{"compound": "aqueous-phase [VO2F(OH)]−", "system": "singlet, tetrahedral structure", "method": "ωB97M-V/SMD//B3LYP-D4 with no outer waters", "Wiberg bond order of the V–F bond": 0.60, "minimum V=O Wiberg bond order": 1.71, "largest Wiberg bond order between V and an oxo ligand": 1.72, "V–hydroxido Wiberg BO": 0.80}